First-principles data

Q: What does r2SCAN+rVV10 give for hexagonal ZrH2Cl3 in P63/mmc?
A: The magnetic moment is 0.0 μB per atom.

Q: What does r2SCAN give for Ti2Ni9Al in P4/mmm?
A: The magnetic moment is 0.0 μB per atom.

Q: What does r2SCAN+rVV10 give for K3AmAs2S8 in C2/c?
A: The magnetic moment is 0.4 μB per atom.

Q: What does r2SCAN give for cubic Ta2MoMn in Fm-3m?
A: The magnetic moment is 0.2 μB per atom.

Task: estimate the r2SCAN result for trigonal KNaCuF6 in P312.
Answer: magnetic moment 0.1 μB per atom

Q: What does r2SCAN give for cubic Ca3ZnN in Pm-3m?
A: The magnetic moment is 0.0 μB per atom.

Task: estimate the r2SCAN+U result for triclinic NiW3(PO4)6 in P1.
Answer: magnetic moment 0.0 μB per atom

Q: What does r2SCAN give for orthorhombic Hf3Co2Si3 in Cmcm?
A: The magnetic moment is 0.2 μB per atom.

Q: What does r2SCAN give for orthorhombic BiCoSe in Pmn21?
A: The magnetic moment is 0.0 μB per atom.

Task: estimate the r2SCAN result for tetragonal La2CrIr3As4 in P-4m2.
Answer: magnetic moment 0.0 μB per atom

Q: What does r2SCAN+rVV10 give for rhombohedral Na2TlSnBr6 in R3?
A: The magnetic moment is 0.0 μB per atom.

Task: estimate the r2SCAN result for Co5Ir in C2/m.
Answer: magnetic moment 1.8 μB per atom

Q: What does r2SCAN+U give for cubic Ra2FePaO6 in Fm-3m?
A: The magnetic moment is 0.0 μB per atom.

Task: estimate the r2SCAN result for monoclinic La4CoSb in P21/m.
Answer: magnetic moment 0.0 μB per atom

Q: What does r2SCAN give for Y2Nb4Ga3C3 in C2/c?
A: The magnetic moment is 0.1 μB per atom.

Q: What does r2SCAN+U give for tetragonal Sr2CuFeO6 in P4/mmm?
A: The magnetic moment is 0.0 μB per atom.

Task: estimate the r2SCAN result for cubic NaRa2PuO6 in Fm-3m.
Answer: magnetic moment 0.0 μB per atom

Q: What does r2SCAN give for La4FeSb2S10 in Pbcm?
A: The magnetic moment is 0.0 μB per atom.

Task: estimate the r2SCAN result for monoclinic Ti4Zn2In3 in C2/m.
Answer: magnetic moment 0.0 μB per atom

Task: estimate the r2SCAN+U result for monoclinic Mn3O(PO4)3 in P21/m.
Answer: magnetic moment 0.5 μB per atom

Q: What does r2SCAN+U give for triclinic Fe2GeO5 in P-1?
A: The magnetic moment is 0.0 μB per atom.

Task: estimate the r2SCAN+rVV10 result for monoclinic AgHg2Br6 in C2/c.
Answer: magnetic moment 0.0 μB per atom

Task: estimate the r2SCAN result for tetragonal Co2Pt3 in I4/mmm.
Answer: magnetic moment 1.1 μB per atom

Task: estimate the r2SCAN+rVV10 result for monoclinic LiCuUTe3 in P21/m.
Answer: magnetic moment 0.0 μB per atom

Q: What does r2SCAN give for monoclinic V2CoPt8 in C2/m?
A: The magnetic moment is 0.0 μB per atom.

Task: estimate the r2SCAN result for rhombohedral Ca3ScNi8 in R3m.
Answer: magnetic moment 0.1 μB per atom

Task: estimate the r2SCAN+U result for orthorhombic BaCoO2Cl in Cmcm.
Answer: magnetic moment 0.0 μB per atom

Q: What does r2SCAN+U give for monoclinic MgCr2O6 in C2/m?
A: The magnetic moment is 0.0 μB per atom.

Task: estimate the r2SCAN+U result for tetragonal RbK2CoO4 in I-42m.
Answer: magnetic moment 0.0 μB per atom

Q: What does r2SCAN+U give for ZnNiCrO(PO4)2 in Pnma?
A: The magnetic moment is 0.0 μB per atom.

Task: estimate the r2SCAN result for tetragonal Sc2Ni3IrSn4 in P-4m2.
Answer: magnetic moment 0.1 μB per atom

Q: What does r2SCAN+rVV10 give for SrRhBi2 in P4/nmm?
A: The magnetic moment is 0.1 μB per atom.